DFT results

Formula  Space group  Method  Result
B5PAs2Sb2  I-4m2  GGA-PBEsol  aggregate shear-wave velocity VS 4.519 km/s; θD from the mean sound velocity 602.9 K
orthorhombic ordered K2CuAs0.5Sb0.5  No. 38  revTPSS  me* 0.37 m_e
orthorhombic RuRhNiIr  No. 35  BLYP  density of states within about 0.2 eV of the Fermi energy 1.619 states/eV per atom; ⟨vF⟩ 3.196 10⁵ m/s
rhombohedral Al3NiS6  No. 148  GGA-PBEsol  computed bandgap 0.00 eV